Calculated properties

Q: What does r2SCAN+rVV10 give for one He atom in Zr2Al2O7 (amorphous) (saddle point at the diffusion bottleneck in one simulation cell, ring of 2 Al + 2 Zr + 4 O, center 1.61 Å from the nearest unperturbed host atom, closest contact d(He–O) = 2.04 Å) (remark: a learned potential made the glass; bonds of the glass change)?
A: The q_Bader(He) is -0.06 e, the maximum host-atom displacement is 0.86 angstrom, the strain energy of the glass network is 0.60 eV and the host distortion energy retained after the gas is removed is 0.16 eV.

Q: What does r²SCAN give for the He interstitial in W (#229) (most favorable position, He 4-fold coordinated by W)?
A: The He Bader charge is -0.21 e and the QTAIM atomic basin volume of He is 3.2 Å3.

Task: estimate the r²SCAN result for one He atom captured by the Ti monovacancy in TiSi2 (#70) (He with 10 Si and 4 Ti neighbors).
Answer: He Bader charge -0.11 e and QTAIM atomic basin volume of He 5.4 Å3

Q: What does r²SCAN give for the He interstitial at a (110) APB in InAs (#216) (with an in-plane translation away from the ideal structure, q = 0)?
A: The Bader charge on He at the most stable fault site is -0.07 e, the nearest-neighbor distance of He at the most stable fault site is 2.661 angstrom, the helium Bader net charge away from the fault (bulk-like site) is -0.07 e, the He nearest-neighbour distance far from the fault plane is 2.682 angstrom and the relaxation volume Ω_rel in the bulk-like region distant from the fault is 3.7 Å3.

Task: estimate the r2SCAN+rVV10 result for one He atom in a-C:H (36 at.% H, C96H54) (TS for passage through one cell's bottleneck, a ring of 21 C, centre 1.48 Å from the closest atom of the undisturbed matrix, closest approach of guest He to host H 1.77 Å) (remark: the glass is a bond-switching model).
Answer: q_Bader(He) -0.03 e, maximum host-atom displacement 0.36 angstrom and strain energy of the glass network 0.12 eV